DFT results

Formula; Space group; System; lab value; Method; Computed band gap [eV]
Au₄Ag; R3̄m, rhombohedral; (101̄1) surface plane, 7.6 Å thick film; -; GGA-PBE; 0.0
ordered Hf₀.₅Ti₀.₅Br₄; P2, monoclinic; -; -; HSE; 2.8
3R-tungsten disulphide; -; -; optical gap 2.07 eV (3R); HSE06@PBE; 1.5
HfZr₂CN₂; Immm, orthorhombic; (001) surface plane, 9.8 Å thick film; -; r²SCAN; 0.0
iron ditelluride; -; (010)-oriented film, with a thickness of about 9 Å; -; r²SCAN+rVV10; 0.0
body-centered tetragonal elemental tin; I4/mmm, tetragonal; -; Sn (α, Fd-3m): band gap 0.0 eV (300 K); rSCAN; 0.0
NbTiO4; P4/mmm; -; -; GGA-PBE; 0.0
HfGeSi₄N₈; Pm, monoclinic; -; -; GFN1-xTB (tight binding); 2.1